Simulation summary

Q: What does r²SCAN give for an extra Rh atom in ordinary-density amorphous SiO₂ built by bond switching (in charge state +1, mean value across supercells) (remark: not checked against measurements; the glass is a bond-switching model)?
A: The barrier for 10 Å migration out of its deepest site is 0.70 eV.

Q: What does rev-vdW-DF2//r2SCAN+rVV10 give for F₂ adsorbed on an amorphous HfO₂ surface carrying 6.7 F per nm² (adsorbed without dissociation, 0.84/nm²) (remark: not checked against measurements; partly dissociated, with a bond stretched by over 18%; one small patch, and a learned potential made the glass; the surface is metastable, as it has a lower form; at best metastable, as a reacted form is lower in r2SCAN+rVV10)?
A: The binding energy to the surface (negative if bound) is -0.55 eV.

Q: What does RPBE//rev-vdW-DF2 give for the reaction AlCpCl* → Al(Cp)* + Cl* on Al/Cu-terminated θ-CuAl2(101) (remark: this method puts whole depositions too far uphill)?
A: The reaction energy at infinite separation of the adsorbed species is -0.20 eV.

Task: estimate the BEEF-vdW on rev-vdW-DF2 geometries result for an ordered monolayer of the carboxylic acid C13H10O2 (R-COOH → RCOO* + ½ H2, R = biphenyl-4-yl) on bare Ir(111) (3.93 molecules per nm², 2 per cell) (remark: this kind of calculation missed its lab check; such changes were mostly too negative).
Answer: work function shift ΔΦ on coating -2.07 eV

Q: What does r2SCAN+rVV10 give for CF2 adsorbed on bare diamond(100), with symmetric dimers (2×1) (coverage 0.99 per nm², intact) (remark: this method missed its lab check; a lower magnetic state wasn't used)?
A: The binding energy to the surface (negative if bound) is -3.75 eV.

Q: What does RPBE give for Lu₂Ni₂In intermetallic [Cmmm, orthorhombic] (cell chosen so that a < b) (remark: not checked against measurements)?
A: The ballistic conductance per unit area across the (001) plane is 0.532 ×10¹⁵ S/m², the ballistic conductance per unit area across the (100) plane is 0.607 ×10¹⁵ S/m², the ballistic conductance per unit area across the (010) plane is 0.330 ×10¹⁵ S/m², the ballistic conductance per unit area across the (110) plane is 0.604 ×10¹⁵ S/m², the ballistic conductance per unit area across the (101) plane is 0.656 ×10¹⁵ S/m² and the ballistic conductance per unit area across the (011) plane is 0.537 ×10¹⁵ S/m².

Task: estimate the GGA-PBEsol result for the band of the O-H stretch of OH bonded to Ge (one mode per cell) at the reacting site after the step H2O(g) → OH* + H* (at neighbouring atoms of two dimers in one row (bare Ge and bare Ge)) on Si(001)-2×1 surface without adsorbates (supercell cross-section 2.4 nm²) (remark: the product may have lower forms).
Answer: ν̃_harm 3674 cm⁻¹

Task: estimate the r2SCAN ΔSCF on r2SCAN+rVV10 geometries result for an O atom (in C5H7O2; bonded to C, and to 2 Y of the surface) of reacted acetylacetone (enol) (split into C5H7O2 (on Y) and H (on O)) on fluorinated bixbyite Y₂O₃(111) slab with 3.1 bridge-site F atoms per nm² of surface (surface coverage 0.52 nm⁻²) (remark: its lab check passed, but had no case like this; other products may be lower).
Answer: O 1s BE (vs. E_vac of the adsorbate-free surface, one-point calibration to experiment) 536.50 eV, O 1s core-level shift with respect to the substrate line 2.53 eV, initial-state part of BE(O 1s) − BE(substrate O 1s) 1.86 eV and final-state term of ΔEB(O 1s) relative to the substrate peak 0.67 eV

Q: What does PBE0-D3(BJ) on r2SCAN+rVV10 geometries give for one N2 molecule in WO₃ in non-crystalline form (in the limiting constriction of one cell, whose centre lies 2.89 Å from the nearest atom of the undistorted network, shortest contact 3.00 Å for N···O) (remark: not checked against measurements; a learned potential made the glass; its cells are open ones, with large voids; what the saddle joins is unconfirmed; a lower path may be missing; counted from a lower form of the glass; the top is approximate, as no saddle converged)?
A: The diffusion barrier (highest point on the lowest-barrier path through the glass, relative to the lowest-energy site) is 0.02 eV.

Q: What does r2SCAN-D4//ωB97X-D3(BJ) give for the gas-phase ligand exchange ReF6 + TiCl4 → ReClF5 + TiCl3F (remark: not checked against measurements; strong spin-orbit coupling is left out)?
A: The transition-state enthalpy (298 K, doublet, step 1 of 2) relative to infinitely separated reactants is 51.8 kJ/mol.

Q: What does RPBE//r2SCAN+rVV10 give for the etch step (*O)2SiF2 + HCl(g) → (*O)SiClF2 + *OH (HCl breaking the Si-O back bond; once the site has reacted with 1 HF) on low-cristobalite SiO₂(101) with 4.9 NH₂ per square nanometre (supercell cross-section 1.63 nm²) (remark: r2SCAN+rVV10 missed its lab check on barriers; a proton is already shared or passed in the adsorbed state; the surface is metastable, as it has a lower form)?
A: The barrier height ΔE‡ above the adsorbed pre-reaction complex is 1.74 eV and the ΔE‡_overall (maximum of Ej − Ei with state j after state i) is 1.74 eV.

Task: estimate the PBEsol on HSE06 geometries result for interstitial O (charge 0; 0.5 Å into the Si from the interface; nearest its centre are O at 0.0 Å, Si at 1.6 Å and Si at 1.7 Å) in a stack of Si₄O₅N₂-on-silicon system with (001) substrate orientation (remark: atoms' shifts narrowly missed their lab check; one small model of the interface).
Answer: defect-induced initial-state Si 2p CLS of a single atom at 1.6 Å from the centre of the defect 0.18 eV, defect-induced initial-state Si 2p CLS of a single atom at 1.7 Å from the centre of the defect 0.38 eV, defect-induced initial-state O 1s CLS of a single atom at 2.5 Å from the centre of the defect 0.01 eV, mean defect-induced chemical shift of the oxygen 1s binding energy (initial state, 2 atoms at 2.7 Å from the defect centre) 0.03 eV, defect-induced initial-state N 1s CLS of a single atom at 2.8 Å from the centre of the defect 0.14 eV and defect-induced initial-state Si 2p CLS of a single atom at 2.9 Å from the centre of the defect -0.11 eV

Q: What does transition-state theory on rev-vdW-DF2//r2SCAN+rVV10 give for the reaction O-WCl4* + H2O → O-WCl3(OH)* + HCl (co-reactant's ligand exchange; following O-H* + WCl5 → O-WCl4* + HCl; the grafted W is bonded to one O of the surface) on OH-terminated α-Al₂O₃(0001) with a bridging-OH coverage of 15.3 per nm² (periodic surface cell, 1.37 nm²) (remark: r2SCAN+rVV10 missed its lab check on barriers)?
A: The log10 of the reaction rate per free site in s⁻¹ from the gas at 1 Torr and 100 °C is -1.0, the log10 of the reaction rate per free site in s⁻¹ from the gas at 1 Torr and 200 °C is -0.4, the log10 of the reaction rate per free site in s⁻¹ from the gas at 1 Torr and 300 °C is 0.0, the log10 of the reaction rate per free site in s⁻¹ from the gas at 1 Torr and 400 °C is 0.3, the log10 k_ads→TS (k in s⁻¹) at 100 °C is 2.5 and the log10 k_ads→TS (k in s⁻¹) at 200 °C is 4.5.

Task: estimate the r2SCAN ΔSCF on HSE06 geometries result for an O atom (bonded to 3 Al at 1.79 to 1.96 Å; 4.8 Å from the defect's centre; 4.0 Å into the amorphous Al2O3 from the interface at the C face (000-1) of 4H-SiC) at an O vacancy (charge -2; 1.8 Å into the amorphous Al2O3 from the interface at the C face (000-1) of 4H-SiC) in a stack of Al₂O₃ on (0001)-oriented SiC (4H polytype) (remark: atoms' shifts narrowly missed their lab check; one small model of the interface).
Answer: O 1s binding energy shift relative to the average inside the defect-free amorphous Al₂O₃ -0.61 eV

Task: estimate the DLPNO-CCSD(T)/CBS//B3LYP-D4 plus ωB97M-V/SMD solvation result for the aqueous cleavage of the Si-Si bond of SiH2(OH)-SiH3 (a cluster model of silicon) by HF2⁻ with NH4⁺ (3 further explicit waters, etchant at 1 mol/L, its parts already together, associative path) (remark: this method missed its lab check; in ωB97M-V/SMD it lies below a neighboring minimum, so is no barrier from that side).
Answer: ΔG(TS4) vs. separated reactants (H transfer, 25 °C) 49.5 kJ/mol

Q: What does ωB97M-V with measured sublimation enthalpies give for the reaction MoOCl4(g) + 4/3 Al(CH3)3(g) → Mo(s) + 4/3 AlCl3(g) + CO(g) + 3/2 H2(g) + 3 CH3(g) (remark: this method missed its lab check)?
A: The heat of reaction at 298 K (ΔH) is 1.49 eV.

Q: What does r2SCAN+rVV10 give for the reaction Si-C + HCl → Si-Cl + H-C of one molecule with one Si-C bond in amorphous SiOCN with 11% H (modelled as Si40O40N18C10H14) (at one 1.98 Å bond picked for a low transition state, with the attacked Si bonded to 3 O and 1 C, and the leaving C to 2 H and 2 Si at angles of 101°, 102° and 140° to the bond) (remark: barely checked against measurements; the glass is a bond-switching model; probably about 0.2 eV too low, to judge by coupled cluster on molecules; includes a lasting rearrangement of the glass; a higher saddle may lie on the way)?
A: The saddle-point energy (isolated molecule + pristine glass taken as zero) is 0.71 eV.

Q: What does PBEsol on r2SCAN+rVV10 geometries give for an M-phase (P21/c) Hf₀.₅Zr₀.₅O₂ (001) film with 6 layers of metal ions and vacuum on both sides (Hf and Zr in alternate planes, 2×1 cell, bare, doped with 1 La for Hf and 1 interstitial H per 53 Å² cell, dopants in the outermost cation layer at the face with the lower vacuum level before doping) (remark: the same calculation in r2SCAN+rVV10 missed its lab check)?
A: The E_seg(La) relative to mid-slab sites (negative if the segregated site is preferred) is -2.530 eV per La.

Task: estimate the RPBE on rescaled r2SCAN geometries result for a freestanding 0.21 nm (011̄2) film of Pt₂Al₃ intermetallic [P3̄m1, trigonal] (number of atomic layers N = 3) (remark: this method missed its lab check on elements' work functions; may not be converged in k-points).
Answer: electron work function 4.57 eV

Q: What does DD-RSH-CAM give for an antimony-on-magnesium substitution (SbMg) in magnesium zinc selenide MgZnSe₂ [P4̄m2, tetragonal] (alloy with an ordered atomic arrangement)?
A: The Sb–Se nearest-neighbour bond length for charge +3 is 2.51 Å, the Sb off-site displacement, q = +3 is 0.01 Å, the Sb–Se nearest-neighbour bond length for charge +2 is 2.61 Å, the Sb off-site displacement, q = +2 is 0.01 Å, the Sb–Se nearest-neighbour bond length for charge +1 is 2.73 Å and the Sb off-site displacement, q = +1 is 0.03 Å.

Task: estimate the transition-state theory with Eckart tunneling on ωB97M-V//ωB97X-D3(BJ) result for the gas-phase ligand exchange Ru(Me-amd)2(CO)2 + AlH3 → RuH(Me-amd)(CO)2 + AlH2(Me-amd) (Me-amd: N,N'-dimethylacetamidinate) (remark: not checked against measurements; in ωB97M-V at 300 °C it's limited by collisions, so only an upper bound; one step's saddle wasn't found in DFT; overstated, as the saddle lies below the reactants).
Answer: decadic logarithm of the fraction of reactive collisions in the infinite-pressure limit at 400 °C 0.0

Q: What does HSE06 ΔSCF on r2SCAN+rVV10 geometries give for a Cl atom (bonded to Ta) of intact adsorbed TaCl5 on bare GaN(101̄0) surface (surface coverage 1.01 nm⁻²) (remark: not checked against measurements; partly dissociated, with a bond stretched by over 18%)?
A: The core-level Cl 2p3/2 binding-energy shift relative to Cl bonded to Ta in gaseous TaCl₅, a mean over 5 such atoms is -2.72 eV.

Task: estimate the RPBE on rescaled PBEsol geometries result for a free-standing 1.19 nm thick (0001) film of Co [P63/mmc] (6 atomic layers, with 9.6 H atoms/nm² adsorbed in an ordered layer on the top face, 300 K, current along [11-20]) (remark: not checked against measurements).
Answer: ballistic conductance per width G/W at -0.2 eV relative to the Fermi level 13.6 G₀/nm, ballistic conductance per width G/W at -0.1 eV relative to the Fermi level 13.6 G₀/nm, ballistic conductance per width G/W at +0.1 eV relative to the Fermi level 14.6 G₀/nm and ballistic conductance per width G/W at +0.2 eV relative to the Fermi level 16.0 G₀/nm

Q: What does HSE06 on r2SCAN geometries give for an In atom (with a share of the trapped electrons; neighbours O at 2.20, 2.21, 2.23, 2.25 and 2.25 Å; nearest metal In at 2.78 Å; 2.31 Å from the defect) at interstitial H (charge -1; as a hydroxyl; nearest metals Zn at 2.2 Å, In at 2.3 Å, In at 2.6 Å, In at 2.8 Å and In at 3.4 Å) in amorphous In-Zn oxide (In:Zn = 5:1) (remark: such values missed their lab check, which had only other elements; a learned potential made the glass; it may ionize in a larger cell; metals trap two of the electrons, and in HSE06 such forms are almost never as stable as charge +1)?
A: The nuclear quadrupole interaction constant C_Q(¹¹⁵In) is 213 MHz and the quadrupolar asymmetry is 0.11.